Computed values

reaction Rh(cyclo[CH2CHCHCHCHCH])(EtCp)* → Rh(EtCp)* + cyclo[CH2CHCHCHCHCH]* on Rh(111)
functional: harmonic transition-state theory on rev-vdW-DF2
remark: this method missed its lab check on barriers; an adsorbate's ring lies on the surface, and has nearly left its metal; an earlier saddle may be higher
log10 of the rate constant of the forward reaction in s⁻¹ at 200 °C: 6.2
log10 of the rate constant of the forward reaction in s⁻¹ at 300 °C: 7.4
log10 of the rate constant of the forward reaction in s⁻¹ at 400 °C: 8.2

dissociation of adsorbed HCOOH into adsorbed COOH and H on O-precovered Ru(10-15) (8.9 O atoms per nm²), 1.35 nm² cell
functional: harmonic transition-state theory on r²SCAN+rVV10//rev-vdW-DF2
remark: the same calculation in rev-vdW-DF2 missed its lab check on clean surfaces' barriers; the layer rearranges into a higher form than its reference, and a lower one may exist; the search may have missed a lower arrangement of the layer
log10 of the rate constant of the forward reaction in s⁻¹ at 200 °C: 1.9
log10 of the rate constant of the forward reaction in s⁻¹ at 300 °C: 3.8
log10 of the rate constant of the forward reaction in s⁻¹ at 400 °C: 5.0
base-10 logarithm of the per-site reverse rate constant in s⁻¹ at 300 °C and unit coverages: 5.8

surface reaction SiH2F2_ads → SiH2F_ads + F_ads on NiSi(010) terminated by both Ni and Si atoms (axis convention b < a < c)
functional: harmonic transition-state theory on rev-vdW-DF2
remark: this method missed its lab check on barriers
log10 of the rate constant of the forward reaction in s⁻¹ at 200 °C: 5.1
log10 of the rate constant of the forward reaction in s⁻¹ at 300 °C: 6.5
log10 of the rate constant of the forward reaction in s⁻¹ at 400 °C: 7.4
log10 of the reactive sticking probability at 300 °C: -3.3

step RuCl4* + Al* → RuCl3* + AlCl* on Al-terminated RuAl(100) at a pre-existing Al coverage of 14.9 per nm², 1.07 nm² cell
functional: harmonic transition-state theory on rev-vdW-DF2
remark: this method missed its lab check on clean surfaces' barriers; an adsorbed state may be short-lived; the layer is metastable; the barrier may be too low, as DFT didn't follow the whole path; only an estimate, as no saddle converged; may be too fast, as any rise to the separated fragments isn't counted; further bonds break past the saddle
log10 of the forward rate constant in s⁻¹ at 200 °C, per site at unit coverages: 5.5
log10 of the forward rate constant in s⁻¹ at 300 °C, per site at unit coverages: 6.8
log10 of the forward rate constant in s⁻¹ at 400 °C, per site at unit coverages: 7.8